DFT results

* interstitial S atom just below the stepped (10-15) surface of ruthenium, most stable subsurface site within 2.15 Å of the surface, 1.0 S per nm²: rev-vdW-DF2 (remark: a host atom moved far off its site; metastable, as a structure with a displaced host atom lies lower) height of S relative to the top atomic plane of the clean surface -2.15 angstrom, distance between S and the closest Ru atom 2.16 angstrom, QTAIM charge of S -0.40 e
* subsurface interstitial S under the Cu(100) surface, 1.7 S atoms/nm², most stable site 2.15 to 4.3 Å deep: rev-vdW-DF2 height of S relative to the top atomic plane of the clean surface -3.82 angstrom, distance between S and the closest Cu atom 2.09 angstrom, QTAIM charge of S -0.64 e